First-principles data

outward diffusion of N at the Si-terminated tetragonal WSi2(112) surface, the most weakly bound atom of an adsorbed layer of 9.7 N atoms/nm² (8 per cell), with the others left on the surface, from its most stable site 2.15 to 4.3 Å deep to that up to 2.15 Å deep | r²SCAN+rVV10 + harmonic transition-state theory on rescaled rev-vdW-DF2 geometries and vibrations (remark: not checked against measurements; the layer reconstructs the surface, and other reconstructions may be lower) | common logarithm of the first-order rate constant (s⁻¹) at 200 °C 3.8 | common logarithm of the first-order rate constant (s⁻¹) at 300 °C 5.4 | common logarithm of the first-order rate constant (s⁻¹) at 400 °C 6.6
F out-diffusion at the Ni/Si-terminated NiSi(111) surface, cell axes ordered b < a < c, 10.4 atoms/nm² of F (8 per cell), weakest-bound adatom, from the most stable site no deeper than 2.15 Å out to the most stable surface site, remaining adatoms on the surface | rev-vdW-DF2 + harmonic transition-state theory (remark: not checked against measurements; metastable, as a structure with another adatom moved lies lower; the saddle leads to a state with another adatom moved) | common logarithm of the first-order rate constant (s⁻¹) at 200 °C 11.4 | common logarithm of the first-order rate constant (s⁻¹) at 300 °C 11.6 | common logarithm of the first-order rate constant (s⁻¹) at 400 °C 11.8
amorphous InGaZnO4 network, reaction Zn-O + H2 → Zn-H + H-O of one molecule with one Zn-O bond, at one 1.99 Å bond picked for a low product, with the attacked Zn bonded to 4 O, and the leaving O to 1 Ga, 1 Zn and 1 In at angles of 100° and 116° to the bond | transition-state theory on r²SCAN+rVV10 (remark: not checked against measurements; a learned potential made the glass; other bonds change too; the search is unsure in glasses with a metal; reducing the cations instead may be far more favourable; no tunnelling or back reaction) | log₁₀ of the elementary-step rate constant in s⁻¹ once the molecule has reached the bond, at 400 °C 10.0 | log₁₀ of the elementary-step rate constant in s⁻¹ once the molecule has reached the bond, at 900 °C 11.5
P diffusion toward the bulk at the Si-terminated (111) surface of C54 TiSi2, a < b < c convention, 1.5 P nm⁻², incorporation from the most stable surface site into the most stable subsurface site at depth ≤ 2.15 Å | rev-vdW-DF2 + harmonic transition-state theory (remark: not checked against measurements; the clean surface is partly reconstructed; the saddle leads to a state with a displaced host atom) | common logarithm of the first-order rate constant (s⁻¹) at 200 °C -17.6 | common logarithm of the first-order rate constant (s⁻¹) at 300 °C -12.4 | common logarithm of the first-order rate constant (s⁻¹) at 400 °C -8.7